- Si(111), with one OH on each top Si atom, ordered monolayer of the aminosilane C14H16F17NSi (O-H* + R-SiMe2(NMe2) → O-SiMe2R* + HNMe2, R = 1H,1H,2H,2H-perfluorodecyl), Γ = 2.23 molecules nm⁻², 2/cell: rev-vdW-DF2 (remark: this kind of calculation missed its lab check; such tilts were far too large) mean tilt of the tails from the surface normal 51 degrees
- monoclinic HfO2 (space group P21/c), interstitial Ir, charge 0, spin 1/2, about C1 symmetry, nucleus: Hf with 7 O at 2.11 to 2.25 Å and 1 Ir at 2.51 Å, 2.51 Å from the atom with the most spin: r2SCAN on HSE06 geometries (remark: hardly checked against measurements for such a metal; this charge is never the stable one; the isotropic part lacks core polarization) isotropic ¹⁷⁷Hf hyperfine coupling a -11.1 MHz, axial ¹⁷⁷Hf hyperfine coupling b (A∥ = a + 2b) -0.75 MHz
- a-Ga-Zn-O (cation ratio Ga:Zn = 2:1), Ga atom (with a share of the trapped electrons; neighbours O at 1.89, 1.89 and 1.94 Å; nearest metal Ga at 2.43 Å; 1.22 Å from the defect) at an O vacancy holding one H (charge -1; as H on metal; the missing O was bonded to 3 Ga; nearest metals Ga at 1.2 Å, Ga at 1.8 Å, Ga at 2.8 Å, Ga at 2.9 Å and Zn at 3.5 Å): LAK on r2SCAN geometries (remark: such values missed their lab check; a learned potential made the glass; metals trap two of the electrons) quadrupole coupling C_Q of ⁷¹Ga 17.8 MHz, field-gradient asymmetry η 0.79
- displacement of one H2O from [VO(H2O)5]²⁺(aq) by NO3⁻(aq) to form [VO(NO3)(H2O)4]⁺(aq), ligand, in any protonation state: nitrate: r2SCAN-D4/SMD//B3LYP-D4 with 12 explicit outer waters (remark: the same calculation in ωB97M-V/SMD missed its lab check; the method's mean absolute error on like measurements is 2.9 log units; a structure keeps a stray imaginary mode) log10 of the binding constant at 25 °C 3.4
- amorphous In-Ga oxide (In:Ga = 2:1), In atom (bonded to 5 O and 1 H; to 5 O without the defect; 2.08 Å from the defect) at an O vacancy holding one H (charge +1; as H on metal; the missing O was bonded to 2 In and 1 Ga; nearest metals Ga at 1.9 Å, In at 2.1 Å, In at 2.7 Å, In at 3.3 Å and In at 3.5 Å): LAK on r2SCAN geometries (remark: such values missed their lab check, which had only other elements; a learned potential made the glass; the sign means little, as η is near 1) quadrupole coupling C_Q of ¹¹⁵In 296 MHz
- cyclo[C(C(CH2)(CH3))CHCHC(CH3)(O)CHCH](ads) → cyclo[C(C(CH)(CH3))CHCHC(CH3)(O)CHCH](ads) + H(ads) on Ru(10-11): r2SCAN+rVV10//rev-vdW-DF2 (remark: not checked against measurements) reaction energy (each species adsorbed separately) -0.34 eV
- ZnMgSe2 (space group P-4m2, #115), Sb-for-Mg substitution (Sb(Mg)), alloy with ordered site occupancies: r2SCAN+rVV10 unpaired electrons (charge +3) 0.0, unpaired electrons (charge +2) 1, unpaired electrons (charge +1) 0.0, unpaired electrons (charge 0) 1, unpaired electrons (charge -1) 0.0, local moment on the Sb atom (charge +2, in its PAW sphere) 0.10 μB
- 0.5 ML O(3-fold hollow)/W(110)-(2×1), N atom (in C6H18HfN3; bonded to 2 C and Hf; one of 2 alike) of the adsorbed product of the step Hf(NMe2)4 → Hf(NMe2)3* + NMe2*, surface concentration Γ = 0.88 nm⁻²: RPBE ΔSCF on r2SCAN+rVV10 geometries (remark: not checked against measurements; the product may have lower forms; the hole is probably overscreened in this small cell) core-level N 1s binding-energy shift (relative to N bonded to 2 C and Hf in gaseous Hf(NMe2)4, after adding the adsorbate-free surface's work function) 0.03 eV
- the gas-phase protolysis Ta(CH3)3Cl2 + CH3C(O)OH → Ta(CH3C(O)O)(CH3)2Cl2 + CH4: PW6B95-D3(BJ)//ωB97X-D3(BJ) (remark: the same calculation in ωB97M-V missed its lab check on activation energies) activation enthalpy at 298 K (from separated reactants, singlet path) 0.8 kJ/mol
- reaction NiCp(NO)(g) + 5 HCOOH(g) → Ni(s) + 10 CO(g) + 15/2 H2(g) + NO(g): RPBE//rev-vdW-DF2 (remark: this method missed its lab check, putting depositions too far uphill) electronic reaction energy 11.00 eV, reaction free energy with each gas at 1 bar (200 °C) 0.63 eV, reaction free energy with each gas at 1 bar (300 °C) -1.11 eV, reaction free energy with each gas at 1 bar (400 °C) -2.86 eV
- breakdown of Al(C2H5)F2 already adsorbed on Al/Ru-terminated RuAl(110) into AlF2* and C2H5*: r2SCAN+rVV10//rev-vdW-DF2 (remark: this method puts whole depositions too far uphill; the slab's lower magnetic state isn't used) reaction energy (each species adsorbed separately) -0.24 eV
- a-In-Ga-O (cation ratio In:Ga = 1:5), O atom (of a hydroxyl; neighbours Ga at 1.88 Å (which has 4 O), Ga at 1.89 Å (5 O); H at 1.043 Å; 1.04 Å from the defect) at interstitial H (charge +1; as a hydroxyl; nearest metals Ga at 2.3 Å, Ga at 2.6 Å, Ga at 2.8 Å, Ga at 2.8 Å and Ga at 2.8 Å), 1 eV broadening, energies calibrated against the measured ZnO peak: r2SCAN with a full core hole (remark: not checked against measurements; a learned potential made the glass) peak cross-section of the O K-edge absorption (1st of 3 peaks) 1.37 Mb, peak cross-section of the O K-edge absorption (2nd of 3 peaks) 0.72 Mb, peak cross-section of the O K-edge absorption (3rd of 3 peaks) 1.24 Mb